Relaxed structures from a DFT study of the reaction O-H* + InEt3 → O-InEt2* + C2H6 (first ligand exchange) on hydroxylated α-Al2O3(0001), with 15.3 bridging OH per nm²

They can include metastable forms, forms that only their symmetry keeps from distorting, and reference structures, such as a clean host or a free molecule. Many lattices were held, and may come from another functional. Learned potentials proposed many of the starting structures, and made any amorphous part.

A slab (49 Al, 6 C, 36 H, 1 In and 84 O atoms), relaxed in r2SCAN+rVV10 with the first 35 atoms held:
176
Lattice="12.5758 0 0 -6.2879 10.891 0 0 0 25" pbc="T T F"
Al 0.001 0 6
Al 8.085 1.556 6
Al 3.594 3.112 6
Al -0.897 4.668 6
Al 7.187 6.224 6
Al 2.696 7.78 6
Al -1.796 9.335 6
O 11.002 0.59 6.137
O 1.299 1.069 6.137
O 3.871 1.453 6.137
O 6.511 2.146 6.137
O 9.383 2.625 6.137
O -0.621 3.009 6.137
O 2.019 3.702 6.137
O 4.892 4.181 6.137
O 7.464 4.565 6.137
O -2.472 5.258 6.137
O 0.401 5.737 6.137
O 2.972 6.121 6.137
O 5.612 6.814 6.137
O -4.091 7.293 6.137
O -1.519 7.677 6.137
O 1.121 8.369 6.137
O 3.994 8.848 6.137
O 6.565 9.233 6.137
O -3.37 9.925 6.137
O -0.498 10.404 6.137
O 2.074 10.788 6.137
Al 5.39 1.038 7.002
Al 0.899 2.594 7.002
Al 8.984 4.149 7.002
Al 4.492 5.705 7.002
Al 0.001 7.261 7.002
Al -4.49 8.817 7.002
Al 3.594 10.373 7.002
Al 2.695 0.517 7.28
Al 10.78 2.073 7.28
Al 6.291 3.631 7.277
Al 1.796 5.19 7.278
Al -2.695 6.743 7.276
Al 5.39 8.299 7.281
Al 0.9 9.853 7.278
O 4.275 0.07 8.279
O 6.788 0.56 8.276
O 9.601 0.93 8.276
O -0.212 1.623 8.281
O 2.297 2.121 8.285
O 5.109 2.491 8.28
O 7.87 3.176 8.279
O 10.381 3.668 8.273
O 0.62 4.043 8.282
O 3.379 4.731 8.279
O 5.888 5.222 8.28
O 8.698 5.598 8.274
O -1.118 6.291 8.269
O 1.399 6.782 8.273
O 4.208 7.151 8.279
O 6.971 7.845 8.279
O -3.096 8.34 8.274
O -0.286 8.713 8.272
O 2.481 9.401 8.276
O 4.993 9.893 8.278
O -4.774 10.27 8.279
Al 3.598 3.115 9.136
Al -0.904 4.668 9.139
Al -1.799 9.335 9.149
Al 0.001 0 9.154
Al 8.093 1.55 9.151
Al 7.19 6.221 9.151
Al 2.695 7.781 9.161
Al 5.398 1.032 9.604
Al 0.9 2.601 9.618
Al 8.979 4.144 9.606
Al 4.493 5.709 9.602
Al -0.009 7.272 9.597
Al -4.495 8.815 9.609
Al 3.594 10.361 9.612
O 0.188 5.63 10.429
O -1.527 7.903 10.448
O 1.306 8.253 10.446
O 8.361 0.118 10.457
O 11.19 0.473 10.465
O 1.117 0.97 10.472
O 3.866 1.672 10.45
O 6.698 2.032 10.462
O 9.198 2.514 10.462
O -0.623 3.229 10.46
O 2.214 3.613 10.507
O 4.701 4.079 10.487
O 7.464 4.786 10.46
O -2.293 5.137 10.455
O 2.972 6.321 10.456
O 5.803 6.695 10.46
O 8.303 7.183 10.459
O 3.803 8.729 10.464
O 6.564 9.458 10.462
O -3.187 9.812 10.464
O -0.684 10.296 10.458
Al 2.693 0.505 11.386
Al 10.78 2.064 11.388
Al 6.312 3.628 11.388
Al 1.726 5.253 11.361
Al -2.685 6.737 11.382
Al 5.387 8.29 11.386
Al 0.907 9.841 11.379
Al 12.55 0.011 11.728
Al 8.067 1.565 11.721
Al 3.605 3.079 11.679
Al -0.928 4.669 11.703
Al 7.177 6.248 11.719
Al -1.814 9.347 11.717
Al 2.648 7.751 11.752
O 4.239 7.281 12.541
O -0.268 8.876 12.545
O 6.939 0.435 12.601
H 4.843 0.579 12.635
O 9.607 1.092 12.56
O -0.427 1.535 12.627
O 2.483 2.023 12.633
O 5.134 2.647 12.552
O 7.669 3.092 12.623
O -2.043 3.548 12.605
O 0.635 4.212 12.558
O 6.05 5.11 12.607
H 4.031 5.388 12.636
O 8.717 5.765 12.562
O -1.303 6.202 12.585
O 1.604 6.603 12.621
H -0.53 6.798 12.613
O 6.769 7.764 12.616
O -2.934 8.216 12.604
H 7.522 8.38 12.648
O 2.27 9.306 12.612
O 5.131 9.767 12.599
H 3.036 9.907 12.636
O -4.764 10.448 12.568
O -2.217 10.876 12.615
H 0.321 2.157 12.667
H 8.429 3.701 12.652
O 3.325 4.68 12.673
H 7.318 0.142 13.434
H 2.903 1.683 13.43
H -1.664 3.272 13.444
H 0.707 4.574 13.448
H 6.439 4.834 13.442
H -2.552 7.941 13.443
H 9.782 1.32 13.474
H 5.327 2.824 13.473
H 8.89 6.01 13.472
H 4.369 7.524 13.463
H -0.099 9.075 13.467
H 5.461 9.487 13.458
H -4.603 10.671 13.485
H 2.893 4.723 13.58
H 2.072 3.607 14.769
In 1.75 6.662 14.781
H -1.3 5.26 14.941
H -0.806 7.717 14.911
H 3.454 8.839 14.9
H 4.539 4.461 15.017
C 2.364 4.496 15.348
H 4.38 7.398 15.363
C 3.422 7.923 15.501
C -0.264 7.056 15.598
C 3.812 4.367 15.836
C -1.099 5.804 15.869
H 1.696 4.453 16.219
H 4.013 3.412 16.337
H -2.073 6.038 16.322
H 4.063 5.161 16.545
H -0.129 7.626 16.526
H -0.593 5.117 16.555
C 3.25 8.267 16.982
H 2.322 8.82 17.156
H 4.07 8.881 17.375
H 3.2 7.368 17.606

A slab (49 Al, 6 C, 36 H, 1 In and 84 O atoms), relaxed in r2SCAN+rVV10 with the first 35 atoms held:
176
Lattice="12.5758 0 0 -6.2879 10.891 0 0 0 25" pbc="T T F"
Al 0.001 0 6
Al 8.085 1.556 6
Al 3.594 3.112 6
Al -0.897 4.668 6
Al 7.187 6.224 6
Al 2.696 7.78 6
Al -1.796 9.335 6
O 11.002 0.59 6.137
O 1.299 1.069 6.137
O 3.871 1.453 6.137
O 6.511 2.146 6.137
O 9.383 2.625 6.137
O -0.621 3.009 6.137
O 2.019 3.702 6.137
O 4.892 4.181 6.137
O 7.464 4.565 6.137
O -2.472 5.258 6.137
O 0.401 5.737 6.137
O 2.972 6.121 6.137
O 5.612 6.814 6.137
O -4.091 7.293 6.137
O -1.519 7.677 6.137
O 1.121 8.369 6.137
O 3.994 8.848 6.137
O 6.565 9.233 6.137
O -3.37 9.925 6.137
O -0.498 10.404 6.137
O 2.074 10.788 6.137
Al 5.39 1.038 7.002
Al 0.899 2.594 7.002
Al 8.984 4.149 7.002
Al 4.492 5.705 7.002
Al 0.001 7.261 7.002
Al -4.49 8.817 7.002
Al 3.594 10.373 7.002
Al 2.695 0.518 7.278
Al 10.779 2.073 7.279
Al 6.29 3.631 7.278
Al 1.798 5.188 7.278
Al -2.695 6.743 7.277
Al 5.39 8.299 7.282
Al 0.9 9.855 7.278
O 4.279 0.068 8.277
O 6.789 0.563 8.276
O 9.6 0.933 8.275
O -0.214 1.623 8.281
O 2.296 2.115 8.276
O 5.108 2.49 8.277
O 7.87 3.179 8.28
O 10.382 3.669 8.275
O 0.616 4.044 8.279
O 3.375 4.732 8.282
O 5.887 5.224 8.277
O 8.699 5.599 8.273
O -1.111 6.29 8.277
O 1.401 6.782 8.279
O 4.204 7.149 8.282
O 6.97 7.847 8.275
O -3.091 8.34 8.271
O -0.279 8.711 8.277
O 2.476 9.402 8.279
O 4.991 9.895 8.275
O -4.774 10.269 8.276
Al 3.594 3.108 9.139
Al -0.899 4.666 9.141
Al 7.186 6.224 9.146
Al -1.794 9.336 9.145
Al 8.09 1.556 9.154
Al 2.695 7.782 9.156
Al 6.288 10.887 9.157
Al 5.398 1.038 9.607
Al 0.891 2.586 9.606
Al 8.977 4.15 9.606
Al 4.49 5.708 9.612
Al 0.002 7.266 9.603
Al -4.494 8.822 9.606
Al 3.594 10.374 9.611
O 8.308 7.187 10.444
O 3.81 8.735 10.448
O 8.359 0.128 10.452
O 11.19 0.482 10.465
O 1.114 0.965 10.466
O 3.872 1.675 10.456
O 6.695 2.041 10.468
O 9.198 2.523 10.463
O -0.617 3.24 10.467
O 2.196 3.58 10.469
O 4.695 4.078 10.472
O 7.461 4.794 10.458
O -2.286 5.149 10.451
O 0.218 5.64 10.464
O 2.96 6.319 10.484
O 5.803 6.703 10.458
O -1.518 7.904 10.451
O 1.31 8.237 10.48
O 6.566 9.462 10.455
O -3.179 9.816 10.456
O -0.675 10.298 10.459
Al 2.696 0.512 11.382
Al 10.78 2.074 11.393
Al 6.294 3.645 11.396
Al 1.778 5.166 11.357
Al -2.694 6.749 11.374
Al 5.402 8.303 11.403
Al 0.917 9.851 11.38
Al 12.553 0.016 11.734
Al 8.059 1.584 11.725
Al 3.597 3.11 11.693
Al -0.936 4.691 11.7
Al 7.189 6.258 11.709
Al 2.72 7.798 11.728
Al -1.808 9.355 11.706
O 6.942 0.438 12.607
H 4.842 0.593 12.641
O 9.602 1.111 12.562
O -0.427 1.543 12.629
O 2.47 1.999 12.621
O 5.125 2.665 12.568
O 7.654 3.111 12.623
O -2.048 3.566 12.602
O 0.589 4.285 12.62
O 3.151 4.612 12.634
O 6.028 5.155 12.587
O 8.72 5.771 12.556
O -1.317 6.227 12.588
H -0.615 6.898 12.621
O 4.256 7.376 12.596
O 6.799 7.78 12.595
O -2.944 8.23 12.582
H 7.551 8.397 12.621
O -0.265 8.869 12.563
O 2.287 9.329 12.58
O 5.122 9.782 12.578
H 3.045 9.937 12.641
O -4.758 10.443 12.557
O -2.206 10.875 12.616
H 0.33 2.15 12.685
H 8.41 3.724 12.658
H 4.524 6.445 12.67
O 1.672 6.673 12.77
H 2.381 6.248 13.28
H 7.338 0.157 13.438
H 2.89 1.653 13.415
H -1.663 3.29 13.439
H 2.691 4.278 13.414
H 0.59 4.789 13.441
H -2.608 7.966 13.444
H 5.352 9.428 13.442
H 9.782 1.31 13.482
H 5.297 2.92 13.476
H 6.345 4.92 13.463
H 8.882 6.019 13.468
H -0.167 9.19 13.463
H -4.598 10.64 13.48
H 4.065 5.592 14.843
H -1.731 5.746 14.884
H -1.385 8.276 14.953
H 3.537 8.783 15.037
H 1.698 4.537 15.163
In 1.237 7.345 15.248
H 2.219 9.927 15.213
C 2.632 8.996 15.614
C -0.911 7.6 15.675
C 3.622 5.345 15.813
C 2.091 5.362 15.777
C -1.703 6.301 15.826
H 4.028 4.371 16.121
H -2.741 6.478 16.144
H 4.004 6.087 16.52
H -1.253 5.646 16.579
H -0.916 8.155 16.623
H 1.694 5.15 16.779
C 2.93 9.135 17.107
H 3.646 9.94 17.317
H 3.355 8.217 17.527
H 2.027 9.359 17.686

A slab (49 Al, 6 C, 36 H, 1 In and 84 O atoms), relaxed in r2SCAN+rVV10 with the first 35 atoms held:
176
Lattice="12.5758 0 0 -6.2879 10.891 0 0 0 25" pbc="T T F"
Al 0.001 0 6
Al 8.085 1.556 6
Al 3.594 3.112 6
Al -0.897 4.668 6
Al 7.187 6.224 6
Al 2.696 7.78 6
Al -1.796 9.335 6
O 11.002 0.59 6.137
O 1.299 1.069 6.137
O 3.871 1.453 6.137
O 6.511 2.146 6.137
O 9.383 2.625 6.137
O -0.621 3.009 6.137
O 2.019 3.702 6.137
O 4.892 4.181 6.137
O 7.464 4.565 6.137
O -2.472 5.258 6.137
O 0.401 5.737 6.137
O 2.972 6.121 6.137
O 5.612 6.814 6.137
O -4.091 7.293 6.137
O -1.519 7.677 6.137
O 1.121 8.369 6.137
O 3.994 8.848 6.137
O 6.565 9.233 6.137
O -3.37 9.925 6.137
O -0.498 10.404 6.137
O 2.074 10.789 6.137
Al 5.391 1.038 7.002
Al 0.899 2.594 7.002
Al 8.984 4.149 7.002
Al 4.492 5.705 7.002
Al 0.001 7.261 7.002
Al -4.491 8.817 7.002
Al 3.594 10.373 7.002
Al 2.696 0.52 7.279
Al 10.78 2.075 7.278
Al 6.288 3.631 7.279
Al 1.798 5.186 7.279
Al -2.695 6.741 7.278
Al 5.391 8.299 7.278
Al 0.9 9.856 7.277
O 4.279 0.065 8.281
O 6.788 0.557 8.278
O 9.599 0.932 8.275
O -0.213 1.625 8.277
O 2.298 2.116 8.275
O 5.107 2.486 8.277
O 7.868 3.177 8.278
O 10.379 3.67 8.273
O 0.616 4.048 8.279
O 3.377 4.736 8.281
O 5.888 5.226 8.273
O 8.699 5.599 8.276
O -1.113 6.29 8.28
O 1.397 6.783 8.278
O 4.206 7.153 8.277
O 6.972 7.847 8.275
O -3.091 8.336 8.276
O -0.282 8.71 8.281
O 2.478 9.402 8.278
O 4.994 9.897 8.274
O -4.77 10.268 8.275
Al 0.007 0.003 9.15
Al 8.087 1.555 9.15
Al -0.901 4.664 9.15
Al 7.184 6.221 9.147
Al 2.696 7.78 9.144
Al -1.797 9.333 9.148
Al 3.595 3.11 9.151
Al 5.388 1.036 9.609
Al 0.898 2.598 9.61
Al 8.975 4.147 9.607
Al 4.488 5.704 9.608
Al -0.004 7.262 9.602
Al -4.491 8.819 9.604
Al 3.601 10.379 9.602
O 3.821 8.742 10.445
O 8.366 0.123 10.453
O 11.193 0.483 10.46
O 1.119 0.967 10.462
O 3.872 1.676 10.463
O 6.695 2.029 10.465
O 9.194 2.518 10.462
O -0.625 3.239 10.452
O 2.207 3.593 10.46
O 4.705 4.075 10.461
O 7.455 4.785 10.457
O -2.289 5.145 10.457
O 0.21 5.651 10.479
O 2.962 6.347 10.469
O 5.801 6.703 10.451
O 8.291 7.184 10.454
O -1.523 7.891 10.47
O 1.309 8.252 10.474
O 6.573 9.464 10.454
O -3.179 9.813 10.459
O -0.676 10.287 10.468
Al 2.704 0.517 11.39
Al 10.782 2.076 11.386
Al 6.287 3.625 11.388
Al 1.794 5.188 11.393
Al -2.727 6.727 11.376
Al 5.416 8.308 11.379
Al 0.922 9.855 11.366
Al -0.013 0.028 11.72
Al 8.063 1.573 11.72
Al 3.569 3.142 11.719
Al -0.922 4.69 11.718
Al 7.146 6.239 11.717
Al 2.742 7.804 11.705
Al -1.812 9.342 11.708
O 0.624 4.256 12.538
O 4.263 7.321 12.519
O 6.931 0.422 12.589
H 4.833 0.593 12.646
O 9.603 1.097 12.562
O -0.422 1.548 12.618
O 2.451 2.003 12.605
H 0.33 2.165 12.648
O 5.106 2.659 12.568
O 7.654 3.09 12.624
O -2.047 3.553 12.594
H 8.408 3.706 12.648
O 3.16 4.677 12.607
O 6.026 5.107 12.602
H 3.914 5.291 12.641
O 8.679 5.755 12.552
O -1.404 6.18 12.644
O 6.774 7.77 12.612
O -2.956 8.225 12.584
H 7.536 8.376 12.636
O -0.257 8.816 12.583
O 2.295 9.322 12.592
O 5.145 9.786 12.586
H 3.036 9.954 12.634
O -4.76 10.443 12.562
O -2.201 10.859 12.622
O 1.614 6.723 12.712
H -0.801 6.924 12.742
H 0.826 7.297 12.7
H 2.825 1.739 13.45
H -1.677 3.292 13.443
H 6.412 4.839 13.441
H 5.48 9.5 13.441
H 7.273 0.177 13.454
H 9.777 1.341 13.472
H 5.272 2.918 13.475
H 0.84 4.391 13.468
H 8.888 5.959 13.463
H 4.422 7.458 13.454
H -2.68 7.99 13.473
H -0.144 9.165 13.475
H -4.607 10.694 13.474
H -0.963 4.613 14.834
H 1.326 9.556 14.815
H 1.467 3.497 14.873
H 4.612 6.218 14.883
H -0.547 7.65 14.935
H 4 8.82 14.885
In 1.854 6.322 15.069
C 1.093 4.287 15.536
C 3.951 6.733 15.591
C 0.297 7.799 15.622
C -0.428 4.218 15.706
C 4.319 8.213 15.743
C 0.723 9.268 15.686
H -0.125 9.965 15.77
H -0.789 3.197 15.895
H 5.398 8.372 15.883
H 1.579 4.081 16.499
H 4.11 6.218 16.547
H -0.756 4.833 16.55
H -0.085 7.482 16.6
H 3.816 8.653 16.609
H 1.362 9.451 16.554

A slab (49 Al, 6 C, 36 H, 1 In and 84 O atoms), relaxed in r2SCAN+rVV10 with the first 35 atoms held:
176
Lattice="12.5758 0 0 -6.2879 10.891 0 0 0 25" pbc="T T F"
Al 0.001 0 6
Al 8.085 1.556 6
Al 3.594 3.112 6
Al -0.897 4.668 6
Al 7.187 6.224 6
Al 2.696 7.78 6
Al -1.796 9.335 6
O 11.002 0.59 6.137
O 1.299 1.069 6.137
O 3.871 1.453 6.137
O 6.511 2.146 6.137
O 9.383 2.625 6.137
O -0.621 3.009 6.137
O 2.019 3.702 6.137
O 4.892 4.181 6.137
O 7.464 4.565 6.137
O -2.472 5.258 6.137
O 0.401 5.737 6.137
O 2.972 6.121 6.137
O 5.612 6.814 6.137
O -4.091 7.293 6.137
O -1.519 7.677 6.137
O 1.121 8.369 6.137
O 3.994 8.848 6.137
O 6.565 9.233 6.137
O -3.37 9.925 6.137
O -0.498 10.404 6.137
O 2.074 10.789 6.137
Al 5.391 1.038 7.002
Al 0.899 2.594 7.002
Al 8.984 4.149 7.002
Al 4.492 5.705 7.002
Al 0.001 7.261 7.002
Al -4.491 8.817 7.002
Al 3.594 10.373 7.002
Al 2.695 0.52 7.279
Al 10.78 2.075 7.279
Al 6.288 3.631 7.279
Al 1.797 5.186 7.279
Al -2.695 6.741 7.277
Al 5.391 8.299 7.278
Al 0.9 9.855 7.277
O 4.279 0.065 8.28
O 6.788 0.557 8.278
O 9.599 0.932 8.276
O -0.214 1.625 8.278
O 2.298 2.116 8.275
O 5.108 2.486 8.277
O 7.868 3.176 8.278
O 10.379 3.67 8.274
O 0.615 4.048 8.279
O 3.377 4.736 8.281
O 5.888 5.226 8.273
O 8.699 5.598 8.275
O -1.113 6.29 8.28
O 1.397 6.784 8.278
O 4.206 7.154 8.277
O 6.971 7.847 8.275
O -3.092 8.337 8.275
O -0.282 8.71 8.28
O 2.479 9.402 8.278
O 4.994 9.897 8.275
O -4.771 10.268 8.275
Al -0.901 4.664 9.15
Al 7.184 6.222 9.146
Al 2.696 7.78 9.145
Al -1.798 9.333 9.146
Al 0.007 0.004 9.151
Al 8.088 1.555 9.151
Al 3.595 3.11 9.151
Al 5.389 1.036 9.609
Al 0.898 2.598 9.61
Al 8.976 4.147 9.607
Al 4.488 5.705 9.608
Al -0.004 7.263 9.601
Al -4.492 8.819 9.603
Al 3.602 10.379 9.604
O 5.8 6.703 10.45
O 3.821 8.743 10.447
O 8.367 0.123 10.454
O 11.193 0.484 10.462
O 1.118 0.967 10.462
O 3.872 1.676 10.462
O 6.696 2.027 10.467
O 9.195 2.518 10.463
O -0.623 3.241 10.456
O 2.205 3.593 10.461
O 4.706 4.074 10.46
O 7.456 4.785 10.457
O -2.29 5.144 10.458
O 0.212 5.651 10.479
O 2.962 6.348 10.468
O 8.291 7.184 10.451
O -1.525 7.891 10.467
O 1.309 8.252 10.473
O 6.572 9.464 10.454
O -3.179 9.814 10.455
O -0.676 10.287 10.468
Al 2.704 0.518 11.389
Al 10.783 2.078 11.39
Al 6.287 3.624 11.387
Al 1.796 5.187 11.393
Al -2.73 6.727 11.375
Al 5.416 8.308 11.381
Al 0.922 9.855 11.366
Al -0.014 0.029 11.723
Al 8.063 1.573 11.722
Al 3.57 3.142 11.719
Al -0.92 4.692 11.718
Al 7.145 6.239 11.715
Al 2.744 7.807 11.706
Al -1.816 9.342 11.704
O 0.625 4.26 12.549
O 4.263 7.322 12.52
O 6.937 0.416 12.598
H 4.832 0.591 12.647
O 9.604 1.101 12.565
O -0.421 1.55 12.621
O 2.453 2.003 12.604
O 5.108 2.655 12.563
O 7.653 3.089 12.625
O -2.044 3.557 12.599
O 3.161 4.677 12.604
O 6.024 5.106 12.599
H 3.918 5.289 12.638
O 8.677 5.756 12.554
O -1.399 6.186 12.638
O 6.776 7.77 12.609
O -2.962 8.227 12.577
H 7.539 8.374 12.63
O -0.263 8.807 12.576
O 2.289 9.321 12.596
O 5.144 9.786 12.59
H 3.035 9.948 12.645
O -4.759 10.443 12.561
O -2.202 10.857 12.622
H 0.331 2.167 12.655
H 8.406 3.707 12.652
O 1.612 6.727 12.71
H -0.802 6.939 12.709
H 0.824 7.301 12.689
H 7.317 0.148 13.441
H 2.827 1.738 13.448
H -1.668 3.297 13.447
H 6.407 4.84 13.44
H 5.484 9.492 13.441
H 9.777 1.35 13.474
H 5.283 2.901 13.473
H 0.828 4.456 13.47
H 8.873 5.984 13.463
H 4.432 7.422 13.46
H -2.694 8.016 13.475
H -0.16 9.136 13.476
H -4.595 10.683 13.474
H 1.555 3.699 14.94
H -0.92 4.71 14.856
H 4.7 6.033 14.928
H -1.204 7.471 14.868
H 0.995 9.015 14.901
In 1.947 6.477 15.064
H 4.428 7.738 15.316
C 4.09 6.714 15.533
C 1.139 4.478 15.592
C 0.715 8.231 15.618
C -0.38 4.346 15.737
C -0.801 8.032 15.719
H -1.36 8.977 15.795
H -0.697 3.31 15.923
H 1.614 4.293 16.565
H -0.745 4.944 16.576
H -1.054 7.444 16.605
H 1.101 8.59 16.58
C 4.306 6.431 17.023
H 4.004 5.411 17.285
H 5.354 6.541 17.327
H 3.72 7.108 17.653

A slab (49 Al, 6 C, 36 H, 1 In and 84 O atoms), relaxed in r2SCAN+rVV10 with the first 35 atoms held:
176
Lattice="12.5758 0 0 -6.2879 10.891 0 0 0 25" pbc="T T F"
Al 0.001 0 6
Al 8.085 1.556 6
Al 3.594 3.112 6
Al -0.897 4.668 6
Al 7.187 6.224 6
Al 2.696 7.78 6
Al -1.796 9.335 6
O 11.002 0.59 6.137
O 1.299 1.069 6.137
O 3.871 1.453 6.137
O 6.511 2.146 6.137
O 9.383 2.625 6.137
O -0.621 3.009 6.137
O 2.019 3.702 6.137
O 4.892 4.181 6.137
O 7.464 4.565 6.137
O -2.472 5.258 6.137
O 0.401 5.737 6.137
O 2.972 6.121 6.137
O 5.612 6.814 6.137
O -4.091 7.293 6.137
O -1.519 7.677 6.137
O 1.121 8.369 6.137
O 3.994 8.848 6.137
O 6.565 9.233 6.137
O -3.37 9.925 6.137
O -0.498 10.404 6.137
O 2.074 10.789 6.137
Al 5.391 1.038 7.002
Al 0.899 2.594 7.002
Al 8.984 4.149 7.002
Al 4.492 5.705 7.002
Al 0.001 7.261 7.002
Al -4.491 8.817 7.002
Al 3.594 10.373 7.002
Al 2.695 0.52 7.277
Al 10.779 2.075 7.278
Al 6.289 3.631 7.279
Al 1.798 5.187 7.278
Al -2.694 6.742 7.279
Al 5.39 8.298 7.279
Al 0.9 9.854 7.277
O 4.276 0.066 8.278
O 6.787 0.558 8.276
O 9.597 0.932 8.276
O -0.216 1.623 8.276
O 2.297 2.115 8.276
O 5.105 2.485 8.279
O 7.869 3.179 8.277
O 10.38 3.672 8.275
O 0.616 4.044 8.276
O 3.378 4.734 8.277
O 5.889 5.226 8.277
O 8.7 5.601 8.278
O -1.113 6.29 8.278
O 1.399 6.782 8.275
O 4.209 7.155 8.277
O 6.972 7.846 8.279
O -3.094 8.341 8.278
O -0.281 8.712 8.277
O 2.48 9.402 8.278
O 4.991 9.894 8.273
O -4.771 10.267 8.279
Al 8.086 1.555 9.15
Al 3.593 3.112 9.15
Al -0.897 4.667 9.149
Al -1.793 9.334 9.14
Al 6.286 10.89 9.146
Al 7.187 6.223 9.152
Al 2.698 7.777 9.15
Al 5.39 1.04 9.605
Al 0.894 2.597 9.604
Al 8.98 4.151 9.607
Al 4.491 5.704 9.608
Al 0.003 7.259 9.605
Al -4.493 8.82 9.609
Al 3.59 10.372 9.607
O -1.525 7.897 10.449
O 8.36 0.122 10.459
O 11.185 0.477 10.46
O 1.107 0.964 10.452
O 3.865 1.662 10.467
O 6.699 2.033 10.458
O 9.197 2.519 10.46
O -0.624 3.235 10.456
O 2.207 3.589 10.46
O 4.705 4.069 10.457
O 7.463 4.791 10.461
O -2.288 5.146 10.462
O 0.215 5.631 10.461
O 2.972 6.343 10.46
O 5.799 6.7 10.464
O 8.3 7.192 10.466
O 1.311 8.257 10.458
O 3.81 8.742 10.461
O 6.56 9.457 10.453
O -3.176 9.819 10.476
O -0.687 10.301 10.468
Al 2.674 0.524 11.375
Al 10.778 2.074 11.381
Al 6.292 3.628 11.386
Al 1.801 5.183 11.387
Al -2.696 6.737 11.384
Al 5.394 8.297 11.386
Al 0.91 9.851 11.388
Al 12.552 0.019 11.712
Al 8.064 1.576 11.718
Al 3.579 3.132 11.718
Al -0.92 4.687 11.715
Al 7.163 6.24 11.723
Al 2.679 7.798 11.717
Al -1.799 9.331 11.694
O 5.122 2.644 12.535
O -0.262 8.871 12.532
O -4.755 10.443 12.531
O 6.93 0.445 12.598
H 4.868 0.616 12.598
O 9.605 1.1 12.561
O -0.422 1.548 12.605
O 2.443 1.998 12.579
H 0.326 2.172 12.616
O 7.662 3.096 12.622
O -2.047 3.556 12.6
O 0.62 4.213 12.565
O 3.17 4.647 12.624
O 6.034 5.108 12.598
O 8.709 5.778 12.565
O -1.32 6.213 12.616
O 1.551 6.667 12.603
H -0.56 6.823 12.63
O 4.219 7.325 12.563
O 6.765 7.766 12.622
O -2.925 8.236 12.621
H 7.522 8.378 12.638
O 2.278 9.322 12.616
O 5.15 9.781 12.607
H 3.031 9.94 12.647
H 8.418 3.709 12.65
H 3.928 5.259 12.654
O -2.167 10.87 12.673
H -1.66 3.274 13.434
H 6.387 4.817 13.444
H 1.937 6.392 13.44
H -2.513 7.924 13.434
H 5.53 9.51 13.447
H 7.275 0.175 13.454
H 9.763 1.353 13.471
H 2.674 1.817 13.494
H 5.288 2.801 13.467
H 0.774 4.486 13.47
H 8.87 6.026 13.476
H 4.39 7.574 13.472
H -0.116 9.036 13.466
H -4.606 10.568 13.474
H 0.692 1.073 14.751
H 1.078 9.431 14.912
In -2.284 10.651 14.996
H 4.15 2.564 15.105
H -1.058 8.076 15.062
H -4.898 9.521 15.068
H 5.782 1.878 15.16
C 4.76 1.764 15.547
C -0.961 8.999 15.647
C -4.395 10.333 15.61
C 1.007 0.686 15.726
C 0.515 9.358 15.851
H 1.531 1.501 16.238
H 0.088 0.491 16.294
H 0.63 10.319 16.364
H 1.044 8.609 16.455
H -1.407 8.755 16.621
H -4.219 9.919 16.613
C 4.756 1.906 17.072
H 5.144 2.875 17.409
H 3.745 1.807 17.482
H 5.367 1.133 17.551
